Computed values

formation of Ta(HCl)(NH)Cl2* from Ta(NH2)Cl3* on the N-terminated (10-11) facet of ε-phase TaN by RPBE//rev-vdW-DF2 (remark: this method puts whole depositions too far uphill) -> reaction energy E_rxn, non-interacting separate adsorbates 0.87 eV
reaction Ru(cymene)(chd)* + O* → Ru(cyclo[CH2CHCHCHCHCH])(cymene)* + OH* on Ru(0001), chd: 1,3-cyclohexadiene, cymene: p-cymene by rev-vdW-DF2 (remark: this method puts whole depositions too far uphill) -> reaction energy E_rxn, non-interacting separate adsorbates -1.82 eV
dissociation step *Ni(PF3)3 → *Ni(PF3)2 + *PF3 on the (111) facet of NiSi terminated by both Ni and Si by r²SCAN+rVV10//rev-vdW-DF2 (remark: this method puts whole depositions too far uphill) -> reaction energy E_rxn, non-interacting separate adsorbates -0.86 eV
TiN(111), with a full layer of O in the places of the next N, and H on one O in three, reaction Ru(tmm)(CO)3 → Ru(tmm)(CO)2* + CO (Ru(tmm)(CO)3 = tricarbonyl(trimethylenemethane)ruthenium) at a full inhibitor layer of trimethoxy(propyl)silane (bound by Si(nPr)(OMe)3 + H* → SiC5H13O2* + CH4O; 1.8 per nm²), less one molecule per cell,, 1.62 nm² cell by optB88-vdW//r²SCAN+rVV10 (remark: not checked against measurements; other bonds change too) -> reaction energy to the adsorbed products, relative to the separated reactants 0.02 eV, ΔE_rxn (separated reactants → separated products) 0.33 eV
otherwise clean Si(001)-2×1, strained by +1.5% in its plane, reaction H* + H* → H2(g) (recombinative desorption) at neighbouring atoms of two dimers in one row (Si-H and Si-H), 2.44 nm² cell by r²SCAN+rVV10 (remark: not checked against measurements; a bare dimer is flat rather than buckled in some state; on this stretched face a flat dimer may be lower) -> reaction energy to the separated products 2.05 eV, ΔE_rxn (adsorbed products, before desorption) 2.09 eV, ΔE_des of the gaseous product -0.04 eV
reaction Ir(acac)* → Ir(CH3C(O)CC(CH3)O)* + H* on Ir(111), acac: acetylacetonate by optB88-vdW//rev-vdW-DF2 (remark: this method puts whole depositions too far uphill) -> reaction energy E_rxn, non-interacting separate adsorbates -0.10 eV
MoO3* → MoO2* + O* on Mo(110) by RPBE//rev-vdW-DF2 (remark: this method puts whole depositions too far uphill) -> reaction energy E_rxn, non-interacting separate adsorbates -0.70 eV
the reaction MoHCp2* → MoH(Cp)* + (Cp)* on Si-terminated hexagonal MoSi2(10-11) by optB88-vdW//rev-vdW-DF2 (remark: this method puts whole depositions too far uphill; the surface itself rearranges) -> reaction energy E_rxn, non-interacting separate adsorbates -0.76 eV